Simulation summary

B4 K1 Pt4 (space group I4/m) by r2SCAN meta-GGA => electrons per atom (filled shells, K 3p) 6.0, band centre from the Fermi level (filled shells, K 3p) -13.95 eV, electrons per atom (filled shells, Pt 5d) 8.7, band centre from the Fermi level (filled shells, Pt 5d) -4.51 eV, electrons per atom (filled shells, B 2p) 2.5, band centre from the Fermi level (filled shells, B 2p) -5.00 eV
Bi3 Pd2 Sr1 (space group C2/m) by r²SCAN+rVV10 => electrons per atom (filled shells, Pd 4d) 9.4, band centre from the Fermi level (filled shells, Pd 4d) -3.01 eV, electrons per atom (filled shells, Bi 6s) 1.8, band centre from the Fermi level (filled shells, Bi 6s) -11.05 eV, electrons per atom (filled shells, Bi 6p) 3.3, band centre from the Fermi level (filled shells, Bi 6p) -3.02 eV
Ni1 Te5 Y6 (space group C2/m) by r²SCAN+rVV10 => electrons per atom (filled shells, Y 4d) 2.1, band centre from the Fermi level (filled shells, Y 4d) -2.53 eV, electrons per atom (filled shells, Ni 3d) 8.7, band centre from the Fermi level (filled shells, Ni 3d) -2.16 eV, electrons per atom (filled shells, Te 5s) 1.7, band centre from the Fermi level (filled shells, Te 5s) -12.24 eV
Au8SnSb2 (space group P-1) by r2SCAN meta-GGA => electrons per atom (filled shells, Au 5d) 9.7, band centre from the Fermi level (filled shells, Au 5d) -4.58 eV, electrons per atom (filled shells, Sn 5s) 1.7, band centre from the Fermi level (filled shells, Sn 5s) -7.28 eV, electrons per atom (filled shells, Sn 5p) 2.6, band centre from the Fermi level (filled shells, Sn 5p) -4.15 eV